Crystal, Symmetry, System, Theory, Remark, ΔE_sub [eV]
orthorhombic iron aluminum silicide (FeAl3Si2), #60, "Zn substitutional on Al (Zn_Al) (10-fold site), substitution level 1/12", r2SCAN+rVV10, doubtful: it includes the strain energy of another functional's geometry, 0.37
antiperovskite Ba3SnO, Pm-3m, "Ge substituting for Sn, 1 in 7", GGA-PBEsol, -, 0.71
tetragonal titanium gallium carbide (Ti6Ga2C), #123, "W substitutional on Ti (W_Ti) (12-fold site), substitution level 1/24", PET-MAD-S 1.6 (machine-learned potential), -, 0.65
Cd2HgSSe2, P3m1, "As substituting for Se (next to 1 Cd and 3 Hg), 1 in 8", PET-OMat-S (machine-learned potential), -, 1.19
FeCo2NiSe6, R3, "Zn substituting for Co (site 1 of 2), 1 in 6", PET-OMat-S (machine-learned potential), -, 0.18
V3Co, Pm-3n, "Hf substituting for V, 1 in 24", GGA-PBEsol, -, 0.85
tetragonal gold nickel telluride (AuNi5Te8), #119, "Zn substitutional on Ni (Zn_Ni) (4-fold site), substitution level 1/10", SevenNet-0 (machine-learned potential), -, -0.39
tetragonal platinum sulfide (PtS), #84, "Ca substitutional on Pt (Ca_Pt) (site 1 of 3), substitution level 1/16", HSE06 hybrid DFT, doubtful: it includes the strain energy of another functional's geometry, -1.45
CuBiSe2, Pnma, "As substituting for Se (4-fold site), 1 in 16", optB86b-vdW, doubtful: it includes the strain energy of another functional's geometry, 1.05
cubic Fe-Pt-Pd compound Fe12PtPd3, #229, "Cd substitutional on Pd (Cd_Pd), substitution level 1/6", PET-OMat-S (machine-learned potential), -, 1.12
tetragonal La-Ag-Al compound La2AgAl7, #115, "Zn substitutional on Al (Zn_Al) (site 2 of 5), substitution level 1/28", HSE06 hybrid DFT, -, -0.26
AlB2-type YB2, -, "Ta substitutional on Y (Ta_Y), substitution level 1/8", WC, -, -0.70
triclinic thallium copper tantalum sulfide (Tl3Cu3Ta2S8), #1, "As substitutional on S (As_S) (site 1 of 4), substitution level 1/16", GGA-PBEsol, -, 2.09
trigonal HfZr2S4Se2, #156, "vanadium substitutional on Hf, substitution level 1/4", MS0, doubtful: it includes the strain energy of another functional's geometry, 2.42
hexagonal Zn3S2Se, #186, "P substitutional on S (P_S) (site 1 of 2), substitution level 1/16", HSE06 hybrid DFT, doubtful: it includes the strain energy of another functional's geometry, 2.82
TaPd, P4/nmm, "Lu substituting for Pd, 1 in 16", PET-OMat-S (machine-learned potential), -, 1.63
Ca2Ru2O7, I41/amd, "F substituting for O (next to 2 Ru), 1 in 28", HSE06 hybrid DFT, doubtful: the cell isn't fully relaxed, -2.61
tetragonal Ba-Pt-Au-Ga compound Ba2Pt3AuGa4, #115, "Ir substitutional on Pt (Ir_Pt) (4-fold site), substitution level 1/12", N12, doubtful: it includes the strain energy of another functional's geometry, 0.94
tetragonal yttrium scandium arsenide (Y2ScAs2), #127, "Sb substitutional on As (Sb_As), substitution level 1/12", r2SCAN meta-GGA, -, 0.98
rhombohedral yttrium tantalum nitride (YTaN2), #166, "S substitutional on N (S_N), substitution level 1/14", DFT-LDA, doubtful: it includes the strain energy of another functional's geometry, 2.28
alpha-WP2, -, "Sn substitutional on W (Sn_W), substitution level 1/12", HSE06 hybrid DFT, doubtful: it includes the strain energy of another functional's geometry, 4.50
trigonal HfZrCS, #164, "Br substitutional on S (Br_S), substitution level 1/8", SG4, doubtful: it includes the strain energy of another functional's geometry, 2.24
La6In2NO, Fm-3m, "Sn substituting for In, 1 in 8", r2SCAN meta-GGA, doubtful, -0.64
CN, Pnnm, "Al substituting for N, 1 in 16", GGA-PBEsol, -, 4.36
T′-La2CuO4, I4/mmm, "Sc substituting for Cu, 1 in 5", r2SCAN meta-GGA, -, -5.58
chalcopyrite CuBS2, -, "Na substitutional on Cu (Na_Cu), substitution level 1/10", r2SCAN+D3(BJ), -, -0.56
monoclinic ordered Sc0.125In0.875N, #12, "C substitutional on N (C_N) (site 1 of 4), substitution level 1/16", vdW-DF-cx, doubtful: it includes the strain energy of another functional's geometry, 3.68
Ga2Se2Te, I41md, "Sn substituting for Te, 1 in 8", HSE06 hybrid DFT, doubtful: it includes the strain energy of another functional's geometry, 1.87
CsCl-type CoSi, Pm-3m, "Zn substituting for Si, 1 in 16", r2SCAN+rVV10, doubtful, -0.62
MAX-phase Ti2GaN, -, "Hg substitutional on Ga (Hg_Ga), substitution level 1/8", OFR2, doubtful: it includes the strain energy of another functional's geometry, 0.90
rhombohedral CdCN2, #166, "Fe substitutional on Cd (Fe_Cd), substitution level 1/13", GGA-PBEsol, -, 1.09
rhombohedral strontium lanthanum hafnium oxide (SrLa2HfO6), #146, "S substitutional on O (S_O) (next to 1 Hf, 2 La and 1 Sr), substitution level 1/18", GGA-PBEsol, -, 3.08